First-principles data

## beta-gallium oxide, complex formed by a hafnium-for-gallium substitution and a nitrogen-for-oxygen substitution, charge 0, on the O site with 4 Ga at 1.87 to 2.07 Å and the Ga site with 6 O at 1.94 to 2.07 Å, atom: Hf with 5 O at 2.01 to 2.19 Å and 1 N at 2.10 Å, part of the defect
r²SCAN results
Bader charge of Hf (ground state): 2.61 e

## reaction Ru(cymene)(chd)* → Ru(cyclo[C(CH(CH₃)₂)CHCHC(CH₂)CHCH])(chd)* + H* on Ru(0001) precovered with 5.7 CO per nm², 1.59 nm² cell, chd: 1,3-cyclohexadiene, cymene: p-cymene
rev-vdW-DF2 results
remark: this method missed its lab check on clean surfaces' barriers; any barrier to entering the layer is left out
energy of the transition state relative to the gas-phase reactant: -1.62 eV

## gaseous V(NtBu)Cl3, name: (tert-butylimido)trichlorovanadium
PBE0-D3(BJ)//ωB97X-D3(BJ) results
remark: not checked against measurements
vertical electron affinity: 2.22 eV

## α-cristobalite SiO2(101) with 4.9 single silanols per nm², reaction O-H* + Ti(NEtMe)4 → O-Ti(NEtMe)3* + HNEtMe (first ligand exchange), 1.63 nm² cell
HSE06-D3(BJ)//r2SCAN+rVV10 results
computed gap of the thin slab with its surface states (before the step): 7.75 eV
highest occupied level of the slab (before the step, relative to vacuum): -9.20 eV
lowest unoccupied level of the slab (before the step, relative to vacuum): -1.44 eV
computed gap of the thin slab with its surface states (after the step, with any gaseous product gone): 4.30 eV
highest occupied level of the slab (after the step, with any gaseous product gone, relative to vacuum): -5.76 eV
lowest unoccupied level of the slab (after the step, with any gaseous product gone, relative to vacuum): -1.47 eV

## cubic rhodium (Rh) in Fm3̄m, #225, (111) cleavage with Te replacing Rh atoms at the fracture plane, 4.0 Te per nm² or 1 per 4 primitive cells of the plane, neutral cell, cut between atomic planes 2.19 Å apart
RPBE on rescaled r2SCAN geometries results
remark: not checked against measurements
relaxed work of separation (both faces together): 2.56 J/m²

## gaseous IrH(CH2CHCH2)(OH)(CO)2
ωB97X-D3(BJ) results
dipole moment: 2.25 D

## MoOCl(ads) → MoO(ads) + Cl(ads) on Mo₃Si(110) (Si termination, Si precoverage 14.8 nm⁻²), 1.35 nm² cell
optB88-vdW//rev-vdW-DF2 results
remark: the same calculation in rev-vdW-DF2 missed its lab check on clean surfaces' barriers; an adsorbed state may be short-lived; the layer has a lower arrangement that the search missed; the surface itself rearranges
activation barrier from the adsorbed reactant: 0.47 eV

## hexagonal Ti₂AlN in P6₃/mmc, #194, carbon in an interstitial position, most stable site, C takes a site of N and pushes that atom out, C next to 6 Ti, host N displaced off the lattice sites, C taken from diamond
PBEsol on rescaled r2SCAN geometries results
remark: not checked against measurements; the lowest interstitial has a host atom off its site, which may take a high barrier to reach; in the undisturbed crystal it would dissolve less, bind to vacancies more strongly and perhaps move faster
solution energy (without zero-point energy): 0.64 eV